Computed values

A surface Ru atom (bonded to H, O and 9 Ru; 1.1 Å below the adsorbate-free surface's top heavy atom; one of 2 alike) beside reacted HBr (split into Br (on Ru) and H (on Ru)) on Ru(0001) surface with a 1/4 ML p(2×2) oxygen adlayer in hcp hollow sites (adsorption density 0.99 nm⁻²) was studied in r2SCAN ΔSCF on r2SCAN+rVV10 geometries (remark: other products may be lower), where its binding energy Eb of the ruthenium 3d5/2 level with respect to the Fermi energy after calibration to one experimental line equals 280.08 eV, its Ru 3d5/2 chemical shift referenced to the substrate's own Ru 3d5/2 line equals 0.09 eV, its initial-state component of the Ru 3d5/2 binding energy shift with respect to the substrate line equals 0.15 eV and its final-state (screening) contribution to the Ru 3d5/2 binding energy shift from the substrate line equals -0.06 eV.

A surface Ru atom (bonded to 6 Al and 4 Ru, and to N of the adsorbate; 0.2 Å above the adsorbate-free surface's top heavy atom; one of 2 alike) beside intact adsorbed SiH(NMe2)3 on clean RuAl(110) slab (adsorption density 1.00 nm⁻²) was studied in r2SCAN ΔSCF on r2SCAN+rVV10 geometries (remark: its lab check passed, but had no case like this; its calibration, in a metal, may not carry over; at best metastable, as a reacted form is lower), where its binding energy Eb of the ruthenium 3d5/2 level with respect to the Fermi energy after calibration to one experimental line equals 278.83 eV.